DFT results

SiMe3(NMe2) adsorbed on Si(100)-(2×1), with one Cl on each dimer atom, molecularly adsorbed at 0.85 per nm²
functional: RPA+rSE@PBEsol//r2SCAN+rVV10
remark: not checked against measurements
adsorption energy (negative if bound): -0.51 eV